Crystal; Symmetry; System; Theory; Remark; Result
ordered K0.5Na0.5AlTe2; I422; +1.5% uniaxial deformation along [001]; PET-OMAD-S (machine-learned potential); -; lowest optical-branch frequency at the BZ center (negative for an imaginary mode) 51.37 1/cm
Pb1 S6 Zn5; P3m1; -; MS2; -; electron effective mass 0.89 m₀
L21 AuAgZn2; -; +2.4% biaxial strain parallel to (001); DFT (PBE); -; "electronic density of states near the Fermi level (within about 0.2 eV) 0.237 states/eV per atom; avg. Fermi velocity vF 14.20 10⁵ m/s; average of the two in-plane principal stresses (tension taken as positive) 1.146 GPa"
LuGa2AlO6; R3; -; r2SCAN+rVV10; -; calculated bandgap 3.97 eV
B6 N1 Sb5; P31m; -; DFT (PBE); -; calculated Eg (direct) 0.608 eV
MgCd3Se4; Amm2; +1.5% uniaxial strain along [100]; r2SCAN meta-GGA; -; electron effective mass 0.13 m₀
Ge7C; Amm2; -; r2SCAN meta-GGA; -; "cell length a 3.834 Å; unit-cell parameter b 7.668 Å; length of lattice vector c 10.88 Å; mass density 5.404 g cm⁻³; mean nearest-neighbour distance 2.241 Å"
Co3 Ru1 Si4; R3; -; DFT (PBEsol); -; formation enthalpy -0.69 eV/atom
hexagonal delafossite copper scandium oxide; -; -3% biaxial (0001) strain at constant perpendicular cell length; PET-OMat-S (machine-learned potential); -; "strain energy 21.10 meV per atom; average of the two in-plane principal stresses (tension taken as positive) -9.210 GPa"
ZrTi3Si4; Pm; +1.2% biaxial strain in the (100) plane; DFT (PBE); -; calculated bandgap 0.00 eV
Fe1 H4 O4 Pt1; P2/m; -; HSE06 hybrid DFT; -; maximum spin magnetic moment on a single atom 3.509 Bohr magnetons
Ba4Bi3; I-43d; +1.5% biaxial strain in the (111) plane; r2SCAN meta-GGA; doubtful; electronic density of states near the Fermi level (within about 0.4 eV) 0.632 states/eV per atom
Co3 Pt1 Si8; C2/m; -; DFT (PBEsol); -; formation enthalpy -0.57 eV/atom
thallium indium disulfide; R-3m; -; DFT (PBE); -; hole effective mass mh* harmonically averaged over directions 0.266 m₀
Co5 Fe4 Pt1; Cmmm; +1% [001] uniaxial strain, lateral dimensions fixed; DFT-LDA; -; "electronic density of states near the Fermi level (within about 0.2 eV) 1.050 states/eV per atom; spin polarization around the Fermi energy -64.08 %; maximum spin magnetic moment on a single atom 2.619 Bohr magnetons"
Ba1 I1 N1 Sr1; R3m; -; HSE06@PBE; -; calculated Eg (direct) 2.580 eV